r2SCAN predicts that Ti3SiC (Pnma) (no spin) has a computed band-gap energy of 0.00 eV.
r2SCAN gives tetragonal Be3P2 (beryllium phosphide) (P-42_1m, No. 113) a computed band-gap energy of 0.17 eV.
HSE06 gives LiCuTe (F-43m) a computed band-gap energy of 1.98 eV.
HSE06 predicts that orthorhombic Sc2GaTiO6 (Pna2_1, No. 33) has a computed band-gap energy of 2.63 eV.
r2SCAN predicts that triclinic Cu5O4F (P1, No. 1) has a computed band-gap energy of 0.22 eV.
HSE06 gives CaMnSiO5 (C2/c) a computed band-gap energy of 3.26 eV.
r2SCAN predicts that hexagonal MnPd5 (P6/mmm, No. 191) has a computed band-gap energy of 0.00 eV.
HSE06 predicts that trigonal Ba3LuSnTaO9 (P3m1, No. 156) has a computed band-gap energy of 5.46 eV.
r2SCAN predicts that monoclinic Sc3NbN4 (P2/c, No. 13) has a computed band-gap energy of 0.00 eV.
r2SCAN predicts that triclinic SrAlSbO4 (P-1, No. 2) has a computed band-gap energy of 2.05 eV.
HSE06 gives SrTcO3 (Cmc21) a computed band-gap energy of 2.69 eV.
r2SCAN gives tetragonal Co3Pt4Sb (P4/mmm, No. 123) a computed band-gap energy of 0.00 eV.
r2SCAN gives Ga7C (P1) a computed band-gap energy of 0.00 eV.
HSE06 predicts that orthorhombic KLaRe2O6 (Pmn2_1, No. 31) has a computed band-gap energy of 2.44 eV.
r2SCAN+U gives monoclinic Cu3Al2O6 (C2/m, No. 12) a computed band-gap energy of 1.69 eV.
HSE06 gives trigonal CaZr2CN2 (P-3m1, No. 164) a computed band-gap energy of 0.00 eV.
r2SCAN+rVV10 gives tetragonal ScSn3Bi5 (P4/nmm, No. 129) a computed band-gap energy of 0.00 eV.
r2SCAN+rVV10 predicts that orthorhombic LaSc3O6 (Pcca, No. 54) (spin-unpolarized) has a computed band-gap energy of 3.81 eV.
r2SCAN+rVV10 predicts that tetragonal YZr2Te3 (I4/mmm, No. 139) has a computed band-gap energy of 0.00 eV.
HSE06 gives MnScAlSe4 (P3m1) a computed band-gap energy of 0.00 eV.
r2SCAN+rVV10 predicts that Sc2VTe5 (R-3m) has a computed band-gap energy of 0.00 eV.
r2SCAN predicts that orthorhombic Fe3Co3Pt2 (Amm2, No. 38) has a computed band-gap energy of 0.00 eV.
r2SCAN predicts that ScGa2N3 (C2/m) (no spin) has a computed band-gap energy of 2.54 eV.
HSE06 predicts that trigonal LiSc2O2N (P-3m1, No. 164) has a computed band-gap energy of 3.22 eV.